DFT results

Crystal, System, Method, Remark, ¹⁷O quadrupolar coupling constant C_Q [MHz]
InGaZnO4 with an amorphous structure, "O atom (bonded to 1 In and 2 Ga; 2.70 Å from the defect) at interstitial H (charge -1; as a hydroxyl; nearest metals Ga at 2.5 Å, Ga at 2.5 Å, Ga at 2.8 Å, Ga at 2.9 Å and In at 3.0 Å)", LAK on r2SCAN geometries, "such values missed their lab check; a learned potential made the glass; metals trap two of the electrons, and in HSE06 such forms are almost never as stable as charge +1; includes a lasting rearrangement of the glass", 3.21
a-InGaZnO (In:Ga:Zn = 2:2:1), "O atom (bonded to 1 In and 2 Ga at 1.89 to 2.07 Å), quenched structure 5, no defects", LAK on r2SCAN geometries, such values missed their lab check; a learned potential made the glass, 3.31